Computed values

ωB97M-V/SMD//B3LYP-D4 run on the aqueous oxidation of the Si-Si bond of SiF2-Si on an edge of a ten-atom cage cut from silicon and capped with H, as on a (100) face (a cluster model of silicon) by H2O2 with HCl, 3 further explicit waters, etchant at 1 mol/L, its parts already together, multistep oxidation (remark: this method missed its lab check) finished: gas-phase electronic part of the Gibbs energy barrier at 25 °C = 57.4 kJ/mol, continuum solvation part of the Gibbs energy barrier at 25 °C = -45.1 kJ/mol, zero-point part of the Gibbs energy barrier at 25 °C = 0.1 kJ/mol, thermal enthalpy part of the Gibbs energy barrier at 25 °C = -1.4 kJ/mol, entropic (-TΔS) part of the Gibbs energy barrier at 25 °C = 61.7 kJ/mol
ωB97M-V/SMD//B3LYP-D4 run on HF-mediated oxidation of the Ge-H linkage of cluster GeH2(GeH3)-H (Ge model) by H2O2 in H2O, 3 further explicit waters, etchant at 1 mol/L, its parts already together, one-step oxidation (remark: this method missed its lab check; B3LYP-D4 and ωB97M-V disagree, so the saddle may be misplaced; probably too high, as this functional overestimates saddles with a long O-O bond; ωB97M-V's barriers for Ge and SiGe are far above those from measured etch rates) finished: gas-phase electronic part of the Gibbs energy barrier at 25 °C = 125.9 kJ/mol, continuum solvation part of the Gibbs energy barrier at 25 °C = -12.9 kJ/mol, zero-point part of the Gibbs energy barrier at 25 °C = -9.0 kJ/mol, thermal enthalpy part of the Gibbs energy barrier at 25 °C = 1.2 kJ/mol, entropic (-TΔS) part of the Gibbs energy barrier at 25 °C = 46.8 kJ/mol
ωB97M-V/SMD//B3LYP-D4 run on combined attack of HF and H3O⁺ on a GeH2(OH)-SiH3 cluster representing SiGe with Ge–Si bond rupture in aqueous medium, 3 further explicit waters, etchant at 1 mol/L, its parts already together, direct path with no adduct (remark: this method missed its lab check; ωB97M-V's barriers for Ge and SiGe are far above those from measured etch rates) finished: gas-phase electronic part of the Gibbs energy barrier at 25 °C = 137.9 kJ/mol, continuum solvation part of the Gibbs energy barrier at 25 °C = -27.6 kJ/mol, zero-point part of the Gibbs energy barrier at 25 °C = 6.5 kJ/mol, thermal enthalpy part of the Gibbs energy barrier at 25 °C = -0.4 kJ/mol, entropic (-TΔS) part of the Gibbs energy barrier at 25 °C = 53.6 kJ/mol
ωB97M-V/SMD//B3LYP-D4 run on the aqueous cleavage of the Si-N bond of SiCl(OH)2-NHSiH3 (a cluster model of nitride with leftover Cl) by HF2⁻ with NH4⁺, 3 further explicit waters, etchant at 1 mol/L, its parts already together, associative path (remark: this method missed its lab check; ωB97M-V's Si-N barriers are far below those from measured etch rates) finished: gas-phase electronic part of the Gibbs energy barrier at 25 °C = -37.6 kJ/mol, continuum solvation part of the Gibbs energy barrier at 25 °C = 9.0 kJ/mol, zero-point part of the Gibbs energy barrier at 25 °C = 10.0 kJ/mol, thermal enthalpy part of the Gibbs energy barrier at 25 °C = -2.8 kJ/mol, entropic (-TΔS) part of the Gibbs energy barrier at 25 °C = 59.9 kJ/mol
ωB97M-V/SMD//B3LYP-D4 run on HF2⁻-mediated Sn–O bond scission in the SnO2 model cluster Sn(OH)F2-OSn(OH)3 in water, 3 further explicit waters, etchant at 1 mol/L, a path on which the metal first binds the new group (remark: this method missed its lab check; the metal has fewer neighbors than in many solids, so may react far more easily than its film; the metal may hold too few waters; ωB97M-V's barriers on metals are below measured ones; forms with a further bridge, which can be much lower, were left out) finished: gas-phase electronic part of the Gibbs energy barrier at 25 °C = 90.4 kJ/mol, continuum solvation part of the Gibbs energy barrier at 25 °C = -12.9 kJ/mol, zero-point part of the Gibbs energy barrier at 25 °C = -1.2 kJ/mol, thermal enthalpy part of the Gibbs energy barrier at 25 °C = -1.5 kJ/mol, entropic (-TΔS) part of the Gibbs energy barrier at 25 °C = 3.5 kJ/mol
ωB97M-V/SMD//B3LYP-D4 run on Ta-N bond cleavage of TaO(OH)2-NHTaO(OH)2 by aqueous HO2⁻ with retention of its O-O bond, as a cluster model of the oxidised surface of a nitride of Ta, 3 further explicit waters, etchant at 1 mol/L, a path on which the metal first binds the new group (remark: this method missed its lab check; the metal has fewer neighbors than in many solids, so may react far more easily than its film; the metal may hold too few waters; ωB97M-V's barriers on metals are below measured ones; forms with a further bridge, which can be much lower, were left out) finished: gas-phase electronic part of the Gibbs energy barrier at 25 °C = 59.3 kJ/mol, continuum solvation part of the Gibbs energy barrier at 25 °C = 16.3 kJ/mol, zero-point part of the Gibbs energy barrier at 25 °C = -10.0 kJ/mol, thermal enthalpy part of the Gibbs energy barrier at 25 °C = 0.6 kJ/mol, entropic (-TΔS) part of the Gibbs energy barrier at 25 °C = -1.6 kJ/mol
ωB97M-V/SMD//B3LYP-D4 run on aqueous-phase Hf–O bond breaking by HCl in the Hf(OH)3-OZr(OH)3 cluster modelling doped or mixed-composition HfO2, 3 further explicit waters, etchant at 1 mol/L, its parts already together, a path on which the metal first binds the new group (remark: this method missed its lab check; the metal has fewer neighbors than in many solids, so may react far more easily than its film; the metal may hold too few waters; ωB97M-V's barriers on metals are below measured ones; forms with a further bridge, which can be much lower, were left out) finished: gas-phase electronic part of the Gibbs energy barrier at 25 °C = 56.8 kJ/mol, continuum solvation part of the Gibbs energy barrier at 25 °C = -0.4 kJ/mol, zero-point part of the Gibbs energy barrier at 25 °C = -0.3 kJ/mol, thermal enthalpy part of the Gibbs energy barrier at 25 °C = -2.8 kJ/mol, entropic (-TΔS) part of the Gibbs energy barrier at 25 °C = 4.7 kJ/mol
ωB97M-V/SMD//B3LYP-D4 run on the aqueous cleavage of the Ge-O bond of Ge(OH)3-OGe(OH)3 (a cluster model of GeO2) by H3PO4, 4 further explicit waters, etchant at 1 mol/L, associative path (remark: this method missed its lab check) finished: gas-phase electronic part of the Gibbs energy barrier at 25 °C = -111.1 kJ/mol, continuum solvation part of the Gibbs energy barrier at 25 °C = 60.9 kJ/mol, zero-point part of the Gibbs energy barrier at 25 °C = 14.9 kJ/mol, thermal enthalpy part of the Gibbs energy barrier at 25 °C = -8.4 kJ/mol, entropic (-TΔS) part of the Gibbs energy barrier at 25 °C = 77.9 kJ/mol
ωB97M-V/SMD//B3LYP-D4 run on Ge–O bond cleavage in GeF3-OSiH3 (a cluster model of SiGe oxide) by HF and H3O⁺ in aqueous solution, 3 further explicit waters, etchant at 1 mol/L, its parts already together, associative path (remark: this method missed its lab check; the vibrations don't confirm a saddle) finished: gas-phase electronic part of the Gibbs energy barrier at 25 °C = 6.3 kJ/mol, continuum solvation part of the Gibbs energy barrier at 25 °C = 34.8 kJ/mol, zero-point part of the Gibbs energy barrier at 25 °C = -5.9 kJ/mol, thermal enthalpy part of the Gibbs energy barrier at 25 °C = -0.3 kJ/mol, entropic (-TΔS) part of the Gibbs energy barrier at 25 °C = -1.1 kJ/mol
ωB97M-V/SMD//B3LYP-D4 run on reaction in water in which HF and H3O⁺ jointly split the Hf–N bond of a HfF3-NH2 cluster mimicking an oxidized hafnium nitride surface, 3 further explicit waters, etchant at 1 mol/L, its parts already together, a path on which the metal first binds the new group (remark: this method missed its lab check; the metal has fewer neighbors than in many solids, so may react far more easily than its film; the metal may hold too few waters; ωB97M-V's barriers on metals are below measured ones) finished: gas-phase electronic part of the Gibbs energy barrier at 25 °C = 54.1 kJ/mol, continuum solvation part of the Gibbs energy barrier at 25 °C = -2.7 kJ/mol, zero-point part of the Gibbs energy barrier at 25 °C = -5.7 kJ/mol, thermal enthalpy part of the Gibbs energy barrier at 25 °C = -0.7 kJ/mol, entropic (-TΔS) part of the Gibbs energy barrier at 25 °C = 2.0 kJ/mol
ωB97M-V/SMD//B3LYP-D4 run on aqueous cleavage of the Zn-O bond of Zn(OH)(H2O)2-OSn(OH)3 (a cluster model of an oxide of In, Ga, Zn or Sn, such as IGZO or ITO) by HF with H3O⁺, 3 further explicit waters, etchant at 1 mol/L, its parts already together, a path on which the metal first binds the new group (remark: this method missed its lab check; the metal has fewer neighbors than in many solids, so may react far more easily than its film; the metal may hold too few waters; ωB97M-V's barriers on metals are below measured ones; forms with a further bridge, which can be much lower, were left out) finished: gas-phase electronic part of the Gibbs energy barrier at 25 °C = 59.0 kJ/mol, continuum solvation part of the Gibbs energy barrier at 25 °C = -6.5 kJ/mol, zero-point part of the Gibbs energy barrier at 25 °C = -7.8 kJ/mol, thermal enthalpy part of the Gibbs energy barrier at 25 °C = -2.2 kJ/mol, entropic (-TΔS) part of the Gibbs energy barrier at 25 °C = 2.9 kJ/mol
ωB97M-V/SMD//B3LYP-D4 run on aqueous AlCl2(H2O)-NH2 + HCl reaction (Al–N cleavage, AlN cluster model), 3 further explicit waters, etchant at 1 mol/L, its parts already together, a path on which the metal first binds the new group (remark: this method missed its lab check; the metal has fewer neighbors than in many solids, so may react far more easily than its film; the metal may hold too few waters; ωB97M-V's barriers on metals are below measured ones) finished: gas-phase electronic part of the Gibbs energy barrier at 25 °C = 120.8 kJ/mol, continuum solvation part of the Gibbs energy barrier at 25 °C = -30.0 kJ/mol, zero-point part of the Gibbs energy barrier at 25 °C = -6.5 kJ/mol, thermal enthalpy part of the Gibbs energy barrier at 25 °C = 1.6 kJ/mol, entropic (-TΔS) part of the Gibbs energy barrier at 25 °C = -2.1 kJ/mol
ωB97M-V/SMD//B3LYP-D4 run on the aqueous cleavage of the Zr-O bond of Zr(OH)3-OZr(OH)3 (a cluster model of ZrO2) by water, 4 further explicit waters, in pure water, hydrolysis (remark: this method missed its lab check; the metal has fewer neighbors than in many solids, so may react far more easily than its film; the metal may hold too few waters; ωB97M-V's barriers on metals are below measured ones; forms with a further bridge, which can be much lower, were left out) finished: gas-phase electronic part of the Gibbs energy barrier at 25 °C = 39.4 kJ/mol, continuum solvation part of the Gibbs energy barrier at 25 °C = 15.6 kJ/mol, zero-point part of the Gibbs energy barrier at 25 °C = -4.0 kJ/mol, thermal enthalpy part of the Gibbs energy barrier at 25 °C = -1.7 kJ/mol, entropic (-TΔS) part of the Gibbs energy barrier at 25 °C = 1.8 kJ/mol
ωB97M-V/SMD//B3LYP-D4 run on hydrolysis of the Al–As bond in the AlAs cluster model Al(OH)2(H2O)-AsH2 by H2O in aqueous solution, 3 further explicit waters, in pure water, hydrolysis (remark: this method missed its lab check; the metal has fewer neighbors than in many solids, so may react far more easily than its film; the metal may hold too few waters; ωB97M-V's barriers on metals are below measured ones) finished: gas-phase electronic part of the Gibbs energy barrier at 25 °C = 107.7 kJ/mol, continuum solvation part of the Gibbs energy barrier at 25 °C = -70.0 kJ/mol, zero-point part of the Gibbs energy barrier at 25 °C = -4.2 kJ/mol, thermal enthalpy part of the Gibbs energy barrier at 25 °C = -2.1 kJ/mol, entropic (-TΔS) part of the Gibbs energy barrier at 25 °C = 5.3 kJ/mol
ωB97M-V/SMD//B3LYP-D4 run on aqueous Si-O hydrolysis of low-k OSG (cluster model Si(CH3)(OH)2-OH), 3 further explicit waters, in pure water, associative path (remark: this method missed its lab check) finished: gas-phase electronic part of the Gibbs energy barrier at 25 °C = 31.4 kJ/mol, continuum solvation part of the Gibbs energy barrier at 25 °C = 20.5 kJ/mol, zero-point part of the Gibbs energy barrier at 25 °C = 15.0 kJ/mol, thermal enthalpy part of the Gibbs energy barrier at 25 °C = -5.6 kJ/mol, entropic (-TΔS) part of the Gibbs energy barrier at 25 °C = 54.3 kJ/mol